DFT results

Task: estimate the PBEsol on HSE06 geometries result for a vacancy on the O sublattice (V_{O}) in β-Ga2O3 (charge +1, spin 1/2, on the O site with 3 Ga at a mean 1.91 Å, about Cs symmetry, nucleus: Ga with 3 O at 1.84 to 1.87 Å, with the most spin) (remark: this charge is never the stable one; the isotropic part lacks core polarization).
Answer: A_iso(⁶⁹Ga) 1800 MHz and b(⁶⁹Ga) (axial hf term, A∥ = a + 2b) 58.3 MHz

Task: estimate the DFT-HSE06 result for interstitial N in InGaZnO4 [P2/m] (Ga and Zn ordered in rows, charge +1, spin 1, about Cs symmetry, nucleus: Ga with 5 O at 1.87 to 2.11 Å, 2.59 Å from the atom with the most spin) (remark: this charge is never the stable one; the isotropic part lacks core polarization).
Answer: A_iso(⁶⁹Ga) 16.7 MHz and b(⁶⁹Ga) (axial hf term, A∥ = a + 2b) 2.13 MHz

Q: What does r²SCAN on HSE06 geometries give for P substituting for N (P_{N}) in alpha-GaN (charge +1, spin 1/2, about C1 symmetry, nucleus: Ga with 3 N at 1.92 to 1.93 Å and 1 P at 2.23 Å, 2.23 Å from the atom with the most spin) (remark: the isotropic part lacks core polarization; in a test radical the isotropic part was over 25% off the all-electron value)?
A: The A_iso(⁶⁹Ga) is -45.3 MHz and the b(⁶⁹Ga) (axial hf term, A∥ = a + 2b) is 1.34 MHz.

Task: estimate the r²SCAN on HSE06 geometries result for antisite Ga on the As sublattice (Ga_{As}) in zinc-blende GaAs [#216] (charge -1, spin 1/2, about C3v symmetry, nucleus: Ga with 4 As at 2.46 Å, 6.23 Å from the atom with the most spin, mean of 3 alike) (remark: the isotropic part lacks core polarization; in a test radical the isotropic part was over 25% off the all-electron value).
Answer: A_iso(⁶⁹Ga) 37.4 MHz and b(⁶⁹Ga) (axial hf term, A∥ = a + 2b) 6.12 MHz